Fe₂AgSbTe₄ (Aem2), +1.2% (001) biaxial strain by PBEsol → V/N 29.1 A^3/atom